Computed values

At the EAM (force field) level, PtAgCuAl [Pmmm] (+1.6% uniaxial strain along [010]) (remark: doubtful: it relaxed to a cell whose proportions differ from the given one's by over 8%) shows a volume per atom of 14.7 A^3/atom.
At the PBE level, Ba6Mg14NiCu8 [Fm-3m] shows a volume per atom of 23.8 A^3/atom.
At the LDA level, Mn2CoNi [Fm-3m] (at 6 GPa) shows a volume per atom of 10.6 A^3/atom.
At the PBE level, ordered Hf0.5Zr0.5O2 [Pc] (+0.8% uniaxial strain along [010]) shows a volume per atom of 11.5 A^3/atom.
At the PET-OMAD-S (machine-learned potential) level, ordered Ga0.5Al0.5Sb [R3m] shows a volume per atom of 28.8 A^3/atom.
According to PET-OMat-S (machine-learned potential), SnSi4Ge5 [Cm] has a volume per atom of 23.3 A^3/atom.
At the rigid-ion Morse (force field) level, SnGeSi2O8 [P2/m] (-1.2% biaxial strain in the (001) plane) shows a volume per atom of 9.3 A^3/atom.
According to MACE-MPA-0+D3(BJ) (machine-learned potential), ordered Mg0.875Zn0.125O [P2/m] (-1.5% biaxial strain in the (010) plane) has a volume per atom of 9.2 A^3/atom.